DFT results

formula; symmetry; system; functional; remark; work function [eV]
tetragonal CaCu4Zn4; No. 87; (101) surface, 7.6 Å film; DFT-PBEsol; -; 4.08
trigonal SrYPt2P2; No. 164; (11-20) surface, 6.1 Å film; DFT-PBEsol; -; 4.02
tetragonal Pd5SnSe2; No. 139; sheet, 2 layers; DFT (LDA); -; 5.01
monoclinic SnTaVS6; No. 8; sheet, 1 layer; rev-vdW-DF2; -; 5.93
tetragonal CaMgY2; No. 123; (110) surface, 5.3 Å film; hybrid DFT (HSE06); -; 3.07
tetragonal Fe2IrAl3; No. 123; (110) surface, 6.2 Å film; DFT (r2SCAN); doubtful; 4.71
hexagonal LaPdPb; No. 189; (10-10) surface, 20.1 Å film; hybrid DFT (HSE06); -; 2.87
monoclinic WSb2S; No. 12; (010) surface, 7.9 Å film; hybrid DFT (HSE06); -; 4.35
tetragonal Ag2CuSnSe4; No. 121; (100) surface, 14.2 Å film; DFT (LDA); -; 5.11
rhombohedral NaZrS2; No. 166; (11-20) surface, 9.1 Å film; DFT-PBEsol; -; 3.28
UAsS; I4/mmm; (100) surface, 3.8 Å film; DFT (LDA); -; 4.71
tetragonal V7Cr; No. 139; (100) surface, 4.2 Å film; DFT (r2SCAN); -; 4.71
tetragonal Zr2Sn; No. 140; (101) surface, 6.6 Å film; hybrid DFT (HSE06); -; 3.50
tetragonal TiNb2Ga2; No. 127; (101) surface, 12.4 Å film; hybrid DFT (HSE06); -; 3.91
Ir8Ni; I4/mmm; (100) surface, 8.1 Å film; DFT-PBEsol; -; 5.03
LaZr2Sn; Cmcm; (001) surface, 6.6 Å film; HISS; -; 3.41
monoclinic Ba8CuGa2; No. 12; (001) surface, 15.0 Å film; DFT (r2SCAN); -; 2.19
orthorhombic Y6Rh5Pd; No. 65; (010) surface, 21.5 Å film; r²SCAN+D3(BJ); -; 3.51
tetragonal PdIn2; No. 140; (100) surface, 9.8 Å film; v2-sregTM; -; 4.02
rhombohedral In3Se; No. 166; (11-20) surface, 9.8 Å film; DFT-PBEsol; -; 4.00
monoclinic CoPt2Ge4; No. 12; (110) surface, 9.5 Å film; r²SCAN+rVV10; -; 4.73
tetragonal Ca3AgIn2; No. 123; (110) surface, 13.1 Å film; vdW-DF-cx; -; 3.32
monoclinic La2NiAgZn; No. 11; (001) surface, 13.8 Å film; DFT (r2SCAN); -; 2.88
tetragonal La2Sb; No. 129; (101) surface, 12.3 Å film; hybrid DFT (HSE06); -; 2.51
Sc6Zn5Sn; -; (010) film, about 7 Å thick ({110} on the underlying cubic axes), with Mg for the outermost Sc; DFT (r2SCAN); -; 4.04
monoclinic Y5S6; No. 12; (010) surface, 11.5 Å film; DFT-PBEsol; -; 2.95
tetragonal LaRhP; No. 109; (110) surface, 4.3 Å film; MS-PBEl; -; 2.75
cubic ZrMnRh2; No. 225; (110) surface, 6.6 Å film; DFT-PBEsol; -; 4.43
IrNiCuAl; -; (110) film, about 8 Å thick; DFT (r2SCAN); -; 4.92
tetragonal Nb2Mo; No. 139; (100) surface, 8.0 Å film; SG4; -; 3.69
hexagonal Ti2Co3Ge; No. 194; (10-10) surface, 8.3 Å film; DFT (LDA); -; 4.12
VPt8; -; (110) film, about 12 Å thick; DFT-PBEsol; -; 5.53